Simulation summary

* B₂NP [Pmm2, #25], at 1.5 GPa: LDA calculated band gap 1.15 eV
* BaPO3 [P21/c]: PBE calculated direct band gap 5.278 eV
* HO [P4₁2₁2, #92]: HSE06@PBE calculated band gap 6.78 eV
* half-Heusler ScNiBi [F-43m]: GW (G0W0@PBE) calculated band gap 0.49 eV
* beta-Si₃N₄ [P6₃/m, #176], (0001)-plane biaxial strain: -0.8%: GFN1-xTB (tight binding) strain energy per atom 1.864 meV atom⁻¹, mean biaxial stress (tension positive) -3.322 GPa
* Zn₄CdS₅ [R3m, #160], strained +1.5% in shear between [0001] and [11̄00]: PBEsol m_h* (harmonic average over directions) 0.509 mₑ, strain energy per atom 0.341 meV atom⁻¹, τ 0.366 GPa
* RhSi [P2₁/c, #14], uniaxially strained by -3.6% along [001]: optB86b-vdW (remark: doubtful: the average over energy may be far from the value at the Fermi level itself, and can even change the other way) electronic DOS in a window of about ±0.2 eV centered on the Fermi energy 0.085 states/eV per atom
* Ga₂SeS [P3̄m1, #164]: PBE+D3(BJ) calculated band gap 1.20 eV